Calculated properties

La$_2$CuAg intermetallic in P4/mmm, no. 123
functional: r²SCAN
atomic volume: 25.9 Å³/atom